[r2SCAN] Mn2NiIr [I-4m2, no. 119]: imaginary dielectric function ε2 (interband only) at 3 eV = 22, imaginary dielectric function ε2 (interband only) at 5 eV = 7.2
[r2SCAN] Zn2Ge2As3P [C2, no. 5]: mean Zn Bader volume = 15.5 Å3, mean Ge Bader volume = 18.6 Å3, mean As Bader volume = 27.1 Å3, mean P Bader volume = 25.1 Å3
[r2SCAN shifted to the HSE06 gap] Ruddlesden-Popper Sr2ZrO4: refractive index extrapolated to infinite wavelength = 1.91, electronic dielectric constant = 3.64, refractive index at 589 nm = 1.94, long-wavelength refractive-index anisotropy = 0.041, birefringence at a wavelength of 589 nm = 0.043, Abbe no. = 38
[r2SCAN] MoRu6Ga5 [Immm, no. 71]: ρλ product along the least favorable axis = 32.3 ×10⁻¹⁶ Ω m²
[r2SCAN+rVV10 shifted to the HSE06 gap] KLi2AcSb2 [P-3m1, no. 164]: refractive index extrapolated to infinite wavelength = 2.97, electronic dielectric constant = 8.85, refractive index at 589 nm = 4.39, long-wavelength refractive-index anisotropy = 0.037, birefringence at a wavelength of 589 nm = 1.323, direct absorption onset at α = 1 μm⁻¹ = 1.76 eV
[r2SCAN+rVV10] Rb3AuCl2 [I4/mmm]: hole effective mass in the ab plane = 0.76 m_e
[r2SCAN+rVV10] BiSnS2Cl [C2/m, no. 12]: Vzz(Bi) = -15.8 ×10²¹ V/m², ηQ(Bi) = 0.28, absolute value of eQV_zz/h at the bismuth nucleus = 162 MHz, maximum bismuth nuclear quadrupole resonance (NQR) frequency = 26.8 MHz, Vzz(Cl) = -7.50 ×10²¹ V/m², ηQ(Cl) = 0.18
[HSE06] Li4RuTcO6 [C2]: computed bandgap energy = 2.13 eV
[HSE06] Na2LiGaP2 [Ibam, no. 72]: computed lowest direct bandgap = 1.93 eV, computed band gap with SOC = 1.71 eV
[r2SCAN] CdPtUO6 [P-31c, no. 163]: mean Cd Bader volume = 14.5 Å3, mean Pt Bader volume = 12.6 Å3, mean U Bader volume = 14.3 Å3, mean O Bader volume = 13.2 Å3
[r2SCAN] YSc2Zr3N6 [C2/m, no. 12]: formation energy per atom = -2.04 eV/atom
[r2SCAN+rVV10 shifted to the HSE06 gap] SbTeAt [P3m1, no. 156]: computed absorption onset energy minus bandgap = 0.04 eV, direct absorption onset at α = 10 μm⁻¹ = 1.43 eV, direct contribution to the absorption coefficient at 589 nm = 41 per μm, ideal PCE at 0.5 μm absorber thickness (direct transitions only) = 29.9 %
[r2SCAN] CeRu2Al10 [Cmcm]: ρλ product along the least favorable axis = 78.7 ×10⁻¹⁶ Ω m²
[r2SCAN] ZrPt7Si2 [I4/mmm, no. 139]: C11 = 336 GPa, C12 = 214 GPa, C13 = 160 GPa, C33 = 371 GPa, C44 = 76.9 GPa, C66 = 140 GPa
[r2SCAN] Pt6CuSb [P4/mmm, no. 123]: ρλ product along the least favorable axis = 12.0 ×10⁻¹⁶ Ω m²
[r2SCAN+rVV10] Cs2MgU2S6 [C2/m, no. 12]: magnetic moment = 0.36 μB per atom
[r2SCAN+rVV10] LaYSe2 [R3m, no. 160]: DOS(EF) = 0.26 per eV per atom
[r2SCAN+rVV10] AgSb4Te7 [P-3m1, no. 164]: Ag 4d orbital occupancy per atom = 9.8, barycentre of the filled part of the Ag 4d band referenced to the Fermi energy = -4.33 eV, Sb 5s orbital occupancy per atom = 1.9, barycentre of the filled part of the Sb 5s band referenced to the Fermi energy = -9.06 eV, Sb 5p orbital occupancy per atom = 2.8, Te 5s orbital occupancy per atom = 1.9
[r2SCAN] Sr7Pt3 [Pnma, no. 62]: volume-normalized absorption cross section of a small nanosphere in water (400–700 nm) = 38 μm²/μm³, volume-normalized absorption cross section of a small nanosphere in water (700–1350 nm) = 7.2 μm²/μm³
[r2SCAN] Pt2Ag3 [Pm, no. 6]: volume per atom = 16.3 Å³ per atom
[r2SCAN] Mg8RhAg2 [C2/m]: closest Mg–Rh contact distance = 2.64 angstrom, closest Mg–Ag contact distance = 2.80 angstrom
[r2SCAN+rVV10 shifted to the HSE06 gap] C4H6MnN6O3 [P21/c, no. 14]: direct absorption onset at α = 1 μm⁻¹ = 5.23 eV, computed absorption onset energy minus bandgap = 0.37 eV, direct absorption onset at α = 10 μm⁻¹ = 5.45 eV, direct contribution to the absorption coefficient at 589 nm = 0.00 per μm, ideal PCE at 0.5 μm absorber thickness (direct transitions only) = 0.0 %
[r2SCAN shifted to the HSE06 gap] Na2ZnGaF8 [Cmmm, no. 65]: refractive index extrapolated to infinite wavelength = 1.66, electronic dielectric constant = 2.75, refractive index at 589 nm = 1.83, long-wavelength refractive-index anisotropy = 0.197, birefringence at a wavelength of 589 nm = 0.559, direct absorption onset at α = 1 μm⁻¹ = 1.72 eV
[r2SCAN+rVV10] InSnSb [P3m1, no. 156]: mean In Bader volume = 25.8 Å3, mean Sn Bader volume = 28.0 Å3, mean Sb Bader volume = 32.5 Å3
[r2SCAN] LiPa2UO8 [F222, no. 22]: distance to the convex hull = 12 meV/atom, cohesion energy = 7.12 eV/atom, crystallographic density Dx = 9.20 g/cm³, formation energy E_f calculated with spin–orbit coupling (SOC) = -3.608 eV/atom
[r2SCAN+U+rVV10] K2CoBr6 [R-3m, no. 166]: L* (CIELAB colour) = 34, color coordinate a* = -1, color parameter b* = -22, chroma C* = 22
[r2SCAN] La8Ru2Ir3 [C2/m]: Ir 5d orbital occupancy per atom = 8.0, barycentre of the filled part of the Ir 5d band referenced to the Fermi energy = -2.60 eV
[r2SCAN] Nb4Co2C [Fd-3m, no. 227]: saturation magnetisation μ_0M_s = 0.42 T, DOS spin polarization at EF = -40 %
[HSE06] C14H10O2N4 [P-1, no. 2]: computed bandgap energy = 3.98 eV
[r2SCAN] BaPt2Zn3 [Cmcm]: ρλ product along the least favorable axis = 31.6 ×10⁻¹⁶ Ω m²
[r2SCAN+rVV10] C5H6N2O2S [P-1, no. 2]: average partial charge on carbon by Bader partitioning = 0.76 e, average partial charge on hydrogen by Bader partitioning = 0.18 e, average partial charge on oxygen by Bader partitioning = -1.22 e, average partial charge on nitrogen by Bader partitioning = -1.30 e, average partial charge on sulfur by Bader partitioning = 0.16 e
[HSE06] LaVF5 [C2/c, no. 15]: computed bandgap energy = 3.38 eV